Calculated properties

formula; space group; theory; result; experiment
NaPd2In; I4/mmm; r²SCAN; "density 8.53 g/cm³; energy above competing phases 32 meV/atom; cohesive energy 3.33 eV/atom; states at Fermi level 0.25 per eV per atom"; -
NbBS; No. 164; r2SCAN+rVV10; "density 5.33 g/cm³; cohesive energy 6.44 eV/atom; states at Fermi level 0.20 per eV per atom"; -
half-Heusler ZrPdSn; -; r²SCAN; "density 8.18 g/cm³; energy above competing phases -164 meV/atom; cohesive energy 5.21 eV/atom"; density 8.32 g/cm³ (AgAsMg type, powder, X-ray density)
Ti2ReGa; No. 225; r²SCAN; "density 9.61 g/cm³; energy above competing phases 94 meV/atom; cohesive energy 5.42 eV/atom; states at Fermi level 0.31 per eV per atom"; -
LiAuSe2; C2/c; r2SCAN+rVV10; "density 7.31 g/cm³; energy above competing phases 91 meV/atom; cohesive energy 3.20 eV/atom; states at Fermi level 0.08 per eV per atom"; -
Hg2SeO2F2; No. 13; r2SCAN+D4; "density 7.37 g/cm³; energy above competing phases 22 meV/atom"; -
CsLaW2O8; P4/nnc; r²SCAN; "density 6.11 g/cm³; energy above competing phases 9 meV/atom; cohesive energy 6.36 eV/atom"; -
Al2TeO6; No. 162; r2SCAN+rVV10; "density 5.56 g/cm³; energy above competing phases 85 meV/atom; cohesive energy 5.38 eV/atom"; -
SrCa2H6; No. 164; r2SCAN+rVV10; "density 2.25 g/cm³; energy above competing phases 48 meV/atom; cohesive energy 2.91 eV/atom"; -
ThGeS; I4/mmm; r2SCAN+rVV10; "density 8.37 g/cm³; energy above competing phases -103 meV/atom; cohesive energy 6.11 eV/atom; states at Fermi level 0.22 per eV per atom"; ThGeS (tetragonal, P4/nmm): density 8.4 g/cm³ (powder, X-ray density)
Cs2SnF4; No. 63; r²SCAN; "density 4.33 g/cm³; energy above competing phases 39 meV/atom; cohesive energy 3.88 eV/atom"; -
Cs2Ni3S4; Fddd; r²SCAN; "density 4.28 g/cm³; energy above competing phases -105 meV/atom; cohesive energy 3.91 eV/atom"; -